{"formula": "SbGa₃Se₄Te₂", "sg": "Cm, No. 8", "case": "under uniaxial strain of -0.8% in the [100] direction", "xc": "r²SCAN", "energy relative to the unstrained cell [meV/atom]": 0.302, "uniaxial stress, positive in tension [GPa]": -0.359}
{"formula": "cadmium zinc telluride Cd₂Zn₅Te₇", "sg": "R3m, No. 160", "case": "biaxial ε∥ = +0.5%, (0001) plane", "xc": "bond-order (force field)", "energy relative to the unstrained cell [meV/atom]": 0.341, "mean in-plane stress, positive in tension [GPa]": 0.368}
{"formula": "WTeO₆", "sg": "P6/mmm, No. 191", "case": "biaxial ε∥ = +1.2%, (112̄0) plane", "xc": "GGA-PBEsol", "energy relative to the unstrained cell [meV/atom]": 5.024, "mean in-plane stress, positive in tension [GPa]": 4.889}
{"formula": "gold tantalum telluride Au₃TaTe₄", "sg": "P4̄2m, No. 111", "case": "biaxial ε∥ = +2%, (001) plane", "xc": "MACE-MPA-0 (machine-learned potential)", "energy relative to the unstrained cell [meV/atom]": 2.875, "mean in-plane stress, positive in tension [GPa]": 0.721}
{"formula": "pyrite-type PbO₂", "case": "biaxial ε∥ = +1%, (001) plane", "xc": "r²SCAN", "energy relative to the unstrained cell [meV/atom]": 1.500, "mean in-plane stress, positive in tension [GPa]": 2.076}
{"formula": "TiMo₃ intermetallic", "sg": "R3̄m, No. 166", "case": "biaxial ε∥ = -1.5%, (112̄0) plane", "xc": "EAM (force field)", "energy relative to the unstrained cell [meV/atom]": 8.902, "mean in-plane stress, positive in tension [GPa]": -6.115}
{"formula": "V5Al4", "sg": "I4/mmm", "case": "-1% biaxial strain in the (110) plane", "xc": "MACE-MPA-0 (machine-learned potential)", "energy relative to the unstrained cell [meV/atom]": 1.767, "mean in-plane stress, positive in tension [GPa]": -2.054}
{"formula": "Cu₂CdGeTe₄", "sg": "I4̄2m, No. 121", "case": "biaxial ε∥ = +1.2%, (001) plane", "xc": "GGA-PBEsol", "energy relative to the unstrained cell [meV/atom]": 1.370, "mean in-plane stress, positive in tension [GPa]": 0.687}
{"formula": "In₃AlAs₂Sb₂", "sg": "P4̄m2, No. 115", "case": "under uniaxial strain of +1.2% in the [100] direction", "xc": "MACE-MPA-0+D3(BJ) (machine-learned potential)", "energy relative to the unstrained cell [meV/atom]": 0.730, "uniaxial stress, positive in tension [GPa]": 0.652}
{"formula": "KC₂N₂I", "sg": "C2/m, No. 12", "case": "under uniaxial strain of -1% in the [010] direction", "xc": "PET-OMat-S+D3(BJ) (machine-learned potential)", "energy relative to the unstrained cell [meV/atom]": 0.246, "uniaxial stress, positive in tension [GPa]": -0.219}
{"formula": "In3Al2As2Sb3", "sg": "R3m", "case": "-1% biaxial strain in the (0001) plane", "xc": "GGA-PBEsol", "energy relative to the unstrained cell [meV/atom]": 1.922, "mean in-plane stress, positive in tension [GPa]": -1.040}
{"formula": "TiCo intermetallic", "sg": "Pm3̄m, No. 221", "case": "biaxial ε∥ = -2%, (110) plane", "xc": "MEAM (force field)", "energy relative to the unstrained cell [meV/atom]": 12.33, "mean in-plane stress, positive in tension [GPa]": -8.229}
{"formula": "Cd₅S₂Se₃", "sg": "I4/mmm, No. 139", "case": "uniaxial [001] strain of -3.6%, laterally clamped", "xc": "PET-OMat-S (machine-learned potential)", "energy relative to the unstrained cell [meV/atom]": 11.62, "uniaxial stress, positive in tension [GPa]": -4.905}
{"formula": "Al₅P₄Sb", "sg": "R3m, No. 160", "case": "uniaxial [0001] strain of +1.5%, laterally clamped", "xc": "PET-OMat-S (machine-learned potential)", "energy relative to the unstrained cell [meV/atom]": 2.412, "uniaxial stress, positive in tension [GPa]": 2.235}
{"formula": "Cs2HfF4Br2", "sg": "C2/m", "case": "+3% biaxial strain in the (001) plane", "xc": "r²SCAN", "energy relative to the unstrained cell [meV/atom]": 3.080, "mean in-plane stress, positive in tension [GPa]": 0.713}
{"formula": "ScSiGeTaO₈", "sg": "I4̄m2, No. 119", "case": "biaxial ε∥ = +0.8%, (001) plane", "xc": "PET-MAD-S 1.6 (machine-learned potential)", "energy relative to the unstrained cell [meV/atom]": 1.583, "mean in-plane stress, positive in tension [GPa]": 2.900}
{"formula": "3C-Ag", "case": "biaxial ε∥ = +1.5%, (111) plane", "xc": "HSE", "remark": "doubtful: the k-mesh, or the interpolation on it, may be too coarse", "energy relative to the unstrained cell [meV/atom]": 0.898, "mean in-plane stress, positive in tension [GPa]": 1.193}
{"formula": "TaTi3C2Ge2", "sg": "Pmm2", "case": "+0.8% uniaxial strain along [001]", "xc": "r²SCAN", "energy relative to the unstrained cell [meV/atom]": 0.643, "uniaxial stress, positive in tension [GPa]": 1.986}
{"formula": "Y3NiZn2Al3", "sg": "P-62m", "case": "+2% uniaxial strain along [0001]", "xc": "vdW-DF2", "remark": "doubtful", "energy relative to the unstrained cell [meV/atom]": 0.842}
{"formula": "hcp Cu", "sg": "P6₃/mmc, No. 194", "case": "+4.5% biaxial strain parallel to (0001), zero out-of-plane strain", "xc": "ADP (force field)", "energy relative to the unstrained cell [meV/atom]": 44.66, "mean in-plane stress, positive in tension [GPa]": 12.19}
{"formula": "Cs₂H₂Te", "sg": "C2/c, No. 15", "case": "biaxial ε∥ = +2%, (010) plane", "xc": "r²SCAN", "energy relative to the unstrained cell [meV/atom]": 0.907, "mean in-plane stress, positive in tension [GPa]": 0.211}
{"formula": "Hf₄TeSe₃", "sg": "C2, No. 5", "case": "biaxial ε∥ = -0.8%, (010) plane", "xc": "SCAN+rVV10", "energy relative to the unstrained cell [meV/atom]": 1.940, "mean in-plane stress, positive in tension [GPa]": -1.988}
{"formula": "strontium tin oxide SrSnO₃", "sg": "Imma, No. 74", "case": "uniaxial [010] strain of +3.6%, laterally clamped", "xc": "MACE-MPA-0 (machine-learned potential)", "energy relative to the unstrained cell [meV/atom]": 11.91, "uniaxial stress, positive in tension [GPa]": 7.275}
{"formula": "CrMn₂Co intermetallic", "sg": "Fm3̄m, No. 225", "case": "biaxial ε∥ = +1.6%, (110) plane", "xc": "MEAM (force field)", "energy relative to the unstrained cell [meV/atom]": 5.039, "mean in-plane stress, positive in tension [GPa]": 4.125}
{"formula": "Hg₄Zn₄SeSTe₆", "sg": "P1, No. 1", "case": "biaxial ε∥ = +1.2%, (001) plane", "xc": "GGA-PBEsol", "energy relative to the unstrained cell [meV/atom]": 1.945, "mean in-plane stress, positive in tension [GPa]": 0.930}
{"formula": "Mn₄Fe₂GeSi", "sg": "P4̄m2, No. 115", "case": "biaxial ε∥ = -3.6%, (001) plane", "xc": "MACE-MPA-0 (machine-learned potential)", "energy relative to the unstrained cell [meV/atom]": 13.91, "mean in-plane stress, positive in tension [GPa]": -4.356}
{"formula": "Cd₃SSe₂", "sg": "P3m1, No. 156", "case": "under uniaxial strain of +3.6% in the [0001] direction", "xc": "Stillinger-Weber (force field)", "energy relative to the unstrained cell [meV/atom]": 10.02, "uniaxial stress, positive in tension [GPa]": 3.340}
{"formula": "cesium manganese bromide CsMnBr₃", "sg": "P6₃/mmc, No. 194", "case": "biaxial ε∥ = +2%, (0001) plane", "xc": "PET-OMat-S (machine-learned potential)", "remark": "not the ground state", "energy relative to the unstrained cell [meV/atom]": 2.011, "mean in-plane stress, positive in tension [GPa]": 0.436}
{"formula": "AlGaS₂Te", "sg": "Pmm2, No. 25", "case": "[100]–[001] shear strain: +3%", "xc": "SevenNet-l3i5+D3(BJ) (machine-learned potential)", "energy relative to the unstrained cell [meV/atom]": 1.317, "shear stress [GPa]": 0.564}
{"formula": "URuGa₅ intermetallic", "sg": "P4/mmm, No. 123", "case": "uniaxial [001] strain of +2.4%, laterally clamped", "xc": "PET-OMat-S (machine-learned potential)", "energy relative to the unstrained cell [meV/atom]": 4.845, "uniaxial stress, positive in tension [GPa]": 3.395}
{"formula": "C18H8N4O2", "sg": "C2/m", "case": "+2% uniaxial strain along [100], other dimensions held", "xc": "r2SCAN+D3(BJ)", "energy relative to the unstrained cell [meV/atom]": 0.315, "uniaxial stress, positive in tension [GPa]": 0.523}
{"formula": "titanium platinum nickel silicide Ti₃Pt₂NiSi₃", "sg": "P3m1, No. 156", "case": "uniaxial [112̄0] strain of +2%, laterally clamped", "xc": "GGA-PBEsol", "energy relative to the unstrained cell [meV/atom]": 5.205, "uniaxial stress, positive in tension [GPa]": 5.510}